Compound & Case & Functional & Remark & Result \\
\hline
amorphous Al2O3 surface with an OH density of 7.2 nm⁻² & reaction O-H* + MoCl5 → O-MoCl4* + HCl at a full inhibitor layer of FC6H4NH2 (bound by FC6H4NH2 + OH* → C6H5NF* + H2O; 3.6 per nm²), less one molecule per cell,, 1.11 nm² periodic slab model & HSE06-D3(BJ)//r2SCAN+rVV10 & not checked against measurements; one patch of a glass that a learned potential made; the slab has a lower form & transition-state energy relative to the separated reactants -0.36 eV; Ea from the adsorbed state 1.36 eV; transition-state energy difference between the inhibited and uninhibited surfaces (inhibited − uninhibited, each at its best site) 1.09 eV \\
bare W(110) slab & reaction Mo(cht)(CO)3 → C10H7MoO3* + H* (by C-H scission; Mo(cht)(CO)3 = tricarbonyl(cycloheptatriene)molybdenum) at a full inhibitor layer of butanethiol (bound by BuSH → C4H9S* + ½ H2; 6.1 per nm²), 1.48 nm² periodic slab model & r2SCAN+rVV10 & not checked against measurements; from a constrained structure, not a true saddle; the inhibitors move aside, over an unknown barrier & transition-state energy relative to the separated reactants 6.72 eV; transition-state energy difference between the inhibited and uninhibited surfaces (inhibited − uninhibited, each at its best site) 12.83 eV \\
amorphous SiO2 with 4.1 OH per nm² & reaction [C7H5O2]* + MoO2Cl2 → Cl* + [C7H5O2]MoO2Cl at a full inhibitor layer of benzoic acid (bound by PhCOOH + OH* → C7H5O2* + H2O; 3.4 per nm²), less one molecule per cell,, 1.45 nm² cell & optB88-vdW//r2SCAN+rVV10 & not checked against measurements; a higher saddle may lie on the way; from a constrained structure, not a true saddle; one patch of a glass that a learned potential made; the slab has a lower form & transition-state energy relative to the separated reactants 0.32 eV; Ea from the adsorbed state 1.38 eV \\
amorphous HfO2 with 6.7 OH per nm² & reaction [C3H7O]* + Hf(NMe2)4 → NMe2* + [C3H7O]Hf(NMe2)3 (Hf(NMe2)4 = tetrakis(dimethylamido)hafnium) at a full inhibitor layer of isopropanol (bound by iPrOH + OH* → C3H7O* + H2O; 5.0 per nm²), less one molecule per cell,, 1.19 nm² cell & ωB97M-V//r2SCAN+rVV10 & not checked against measurements; an unconfirmed saddle; one patch of a glass that a learned potential made & transition-state energy relative to the separated reactants 1.85 eV; Ea from the adsorbed state 2.65 eV \\
Mo(110), with half a layer of O in threefold hollows (2×1) & reaction [C4H9S]* + HfCl4 → Cl* + [C4H9S]HfCl3* at a full inhibitor layer of butanethiol (bound by BuSH → C4H9S* + ½ H2; 5.0 per nm²), less one molecule per cell,, 1.82 nm² cell & r2SCAN+rVV10 & not checked against measurements; the reference layer relaxed to a lower form; the top may be a constrained point on the way into the layer & transition-state energy relative to the separated reactants -0.14 eV \\
bare Ru(0001) & reaction Ru(tmm)(CO)3 → Ru(tmm)(CO)2* + CO* (Ru(tmm)(CO)3 = tricarbonyl(trimethylenemethane)ruthenium) at a full inhibitor layer of phenol (bound by phenol → C6H5O* + ½ H2; 2.5 per nm²), less one molecule per cell,, 1.57 nm² cell & rev-vdW-DF2//r2SCAN+rVV10 & not checked against measurements & transition-state energy relative to the separated reactants -3.18 eV; Ea from the adsorbed state 0.26 eV; transition-state energy difference between the inhibited and uninhibited surfaces (inhibited − uninhibited, each at its best site) 0.16 eV; final-state energy with products adsorbed, relative to reactants at infinite separation -3.27 eV \\
hydroxylated (0001) surface of hexagonal La2O3 with 10.0 OH groups per nm² & reaction Ru(tmm)(CO)3 → RuC7H6O3* (in which the surface's O-H bond parts; Ru(tmm)(CO)3 = tricarbonyl(trimethylenemethane)ruthenium) at a full inhibitor layer of butanethiol (bound by BuSH + OH* → C4H9S* + H2O; 5.8 per nm²), less one molecule per cell,, 1.20 nm² periodic slab model & rev-vdW-DF2//r2SCAN+rVV10 & not checked against measurements; a higher saddle may lie on the way; an unconfirmed saddle; the slab has a lower form; the surface has many forms, and lower ones may exist & transition-state energy relative to the separated reactants 1.97 eV; Ea from the adsorbed state 2.55 eV; transition-state energy difference between the inhibited and uninhibited surfaces (inhibited − uninhibited, each at its best site) 1.98 eV \\
bare Cu(111) slab & reaction Ru(tmm)(CO)3 → Ru(CO)3* + tmm* (Ru(tmm)(CO)3 = tricarbonyl(trimethylenemethane)ruthenium) at a full inhibitor layer of butyltrihydroxysilane (bound by Si(nBu)(OH)3 → SiC4H11O3* + ½ H2; 5.4 per nm²), 1.48 nm² periodic slab model & rev-vdW-DF2//r2SCAN+rVV10 & not checked against measurements; a surface atom is drawn up, over an unknown barrier; from a constrained structure, not a true saddle; its electronic state is in doubt; the reference layer relaxed to a lower form & transition-state energy relative to the separated reactants 3.86 eV; Ea from the adsorbed state 4.08 eV; transition-state energy difference between the inhibited and uninhibited surfaces (inhibited − uninhibited, each at its best site) 3.86 eV \\
bare CoSi2(111), ending in a Si-Co-Si trilayer & reaction RuO4 → RuO3* + O* (with further changes of bonds), 1.10 nm² cell & rev-vdW-DF2//r2SCAN+rVV10 & r2SCAN+rVV10 missed its lab check on barriers; a higher saddle may lie on the way; a structure isn't fully relaxed; other bonds change too & transition-state energy relative to the separated reactants -5.82 eV; largest on-path barrier, referenced to a local minimum along the path 0.38 eV \\
bare Pt(111) & reaction Hf(NMe2)4 → Hf(NMe2)3* + NMe2* (Hf(NMe2)4 = tetrakis(dimethylamido)hafnium) at a full inhibitor layer of butanal (bound by butanal → C4H7O* + ½ H2; 5.4 per nm²), less one molecule per cell,, 1.67 nm² cell & rev-vdW-DF2//r2SCAN+rVV10 & not checked against measurements; from a constrained structure, not a true saddle; the reference layer relaxed to a lower form & transition-state energy relative to the separated reactants 2.15 eV; Ea from the adsorbed state 2.69 eV; transition-state energy difference between the inhibited and uninhibited surfaces (inhibited − uninhibited, each at its best site) 4.71 eV \\
amorphous MoO3 with 4.1 OH/nm² (model of the native oxide on Mo) & reaction O-H* + HfCl4 → O-HfCl3* + HCl at a full inhibitor layer of pyridine (bound by pyridine → C5H4N* + H*; 2.0 per nm²), 1.46 nm² periodic slab model & r2SCAN+rVV10 & not checked against measurements; from a constrained structure, not a true saddle; its electronic state is in doubt; one patch of a glass that a learned potential made & transition-state energy relative to the separated reactants -1.19 eV; Ea from the adsorbed state 0.82 eV; transition-state energy difference between the inhibited and uninhibited surfaces (inhibited − uninhibited, each at its best site) -0.52 eV \\
pristine cubic TaN(100), distorted & reaction MoO2Cl2 → MoOCl2* + O* at a full inhibitor layer of aniline (bound by aniline → C6H6N* + ½ H2; 3.9 per nm²), 1.54 nm² periodic slab model & optB88-vdW//r2SCAN+rVV10 & not checked against measurements; from a constrained structure, not a true saddle; its electronic state is in doubt; other bonds change too; the ideal slab's distortion is peculiar to this cell & transition-state energy relative to the separated reactants -0.91 eV; transition-state energy difference between the inhibited and uninhibited surfaces (inhibited − uninhibited, each at its best site) 3.90 eV \\
disordered RuO2 layer on Ru(0001), with 3.8 OH per nm² (a model of ruthenium's native oxide) & reaction MoCl5 → MoCl4* + Cl* at a full inhibitor layer of 3-hexyne (bound by hexyne → C6H10*; 0.6 per nm²), 1.57 nm² cell & rev-vdW-DF2//r2SCAN+rVV10 & not checked against measurements; from a constrained structure, not a true saddle; its electronic state is in doubt; one patch of a glass that a learned potential made & transition-state energy relative to the separated reactants -1.58 eV; Ea from the adsorbed state 0.03 eV; transition-state energy difference between the inhibited and uninhibited surfaces (inhibited − uninhibited, each at its best site) 0.17 eV \\
bare Rh(111) slab & reaction MoO2Cl2 → MoOCl2* + O* at a full inhibitor layer of (dimethylamino)trimethylsilane (bound by SiMe3(NMe2) → SiC5H14N* + ½ H2; 2.0 per nm²), 0.99 nm² periodic slab model & optB88-vdW//r2SCAN+rVV10 & not checked against measurements; its electronic state is in doubt; r2SCAN+rVV10's magnetism here may be an artefact; the inhibitors move aside, over an unknown barrier & transition-state energy relative to the separated reactants -0.42 eV; Ea from the adsorbed state 1.30 eV; transition-state energy difference between the inhibited and uninhibited surfaces (inhibited − uninhibited, each at its best site) 0.62 eV; final-state energy with products adsorbed, relative to reactants at infinite separation -1.29 eV \\
bare TiN(100) & reaction [CH3S]* + Mo(CO)6 → [CH3S]Mo(CO)5* + CO at a full inhibitor layer of methanethiol (bound by MeSH → CH3S* + ½ H2; 6.2 per nm²), 1.78 nm² cell & optB88-vdW//r2SCAN+rVV10 & not checked against measurements; from a constrained structure, not a true saddle & transition-state energy relative to the separated reactants 1.11 eV; Ea from the adsorbed state 1.62 eV \\
NH2/NH-terminated amorphous Si3N4 (4.3 NH2/nm², 4.3 NH/nm²) & reaction N-H* + MoCp2H2 → N-MoH(C5H5)2* + H2 (MoCp2H2 = bis(cyclopentadienyl)dihydridomolybdenum) at a full inhibitor layer of acetic acid (bound by AcOH + NH2* → C2H3O2* + NH3; 4.3 per nm²), less one molecule per cell,, 1.16 nm² periodic slab model & ωB97M-V//r2SCAN+rVV10 & not checked against measurements; a structure isn't fully relaxed; from a constrained structure, not a true saddle; its edge-sharing tetrahedra may be unusually reactive; one patch of a glass that a learned potential made; the slab has a lower form & transition-state energy relative to the separated reactants 2.67 eV; Ea from the adsorbed state 3.68 eV; transition-state energy difference between the inhibited and uninhibited surfaces (inhibited − uninhibited, each at its best site) 0.64 eV \\
wurtzite CoO(0001) with 5.7 bridging OH per nm² (a model of native cobalt oxide) & reaction [C2H3O2]* + MoCl5 → Cl* + [C2H3O2]MoCl4* at a full inhibitor layer of acetic acid (bound by AcOH + OH* → C2H3O2* + H2O; 5.7 per nm²), 1.40 nm² periodic slab model & HSE06-D3(BJ)//r2SCAN+rVV10 & not checked against measurements; from a constrained structure, not a true saddle; its electronic state is in doubt; the top may be a constrained point on the way into the layer & transition-state energy relative to the separated reactants 0.85 eV \\
Si(100)-(2×1) surface with one NH2 and one H per dimer and all NH2 groups aligned on one side of the row & reaction Si-H* + MoCl5 → Si-Cl* + MoHCl4 at a full inhibitor layer of butanethiol (bound by BuSH + NH2* → C4H9S* + NH3; 3.4 per nm²), less one molecule per cell,, 1.18 nm² periodic slab model & rev-vdW-DF2//r2SCAN+rVV10 & not checked against measurements; an electron may have moved between the precursor and the surface & transition-state energy relative to the separated reactants -0.18 eV; Ea from the adsorbed state 0.94 eV; transition-state energy difference between the inhibited and uninhibited surfaces (inhibited − uninhibited, each at its best site) 0.36 eV \\
hydroxylated rutile SnO2(110), with 4.7 terminal OH and 4.7 bridging OH per nm² & reaction O-[C3H9Si]* + Ru(EtCp)2 → O-Ru(EtCp)* + [C3H9Si]EtCp (Ru(EtCp)2 = bis(ethylcyclopentadienyl)ruthenium) at a full inhibitor layer of (dimethylamino)trimethylsilane (bound by SiMe3(NMe2) + H* → SiC3H9* + C2H7N; 2.3 per nm²), less one molecule per cell,, 1.29 nm² periodic slab model & rev-vdW-DF2//r2SCAN+rVV10 & not checked against measurements; a higher saddle may lie on the way; from a constrained structure, not a true saddle; may be too low, as electrons probably enter the slab's coarsely sampled conduction band; sensitive to the slab's thickness; the true top may be higher & transition-state energy relative to the separated reactants 2.74 eV \\
bare Co(0001) slab & reaction [C4H7O]* + MoCl5 → Cl* + [C4H7O]MoCl4* at a full inhibitor layer of butanal (bound by butanal → C4H7O* + ½ H2; 6.1 per nm²), less one molecule per cell,, 1.47 nm² periodic slab model & r2SCAN+rVV10 & not checked against measurements; the reference layer relaxed to a lower form; the top may be a constrained point on the way into the layer & transition-state energy relative to the separated reactants -0.95 eV \\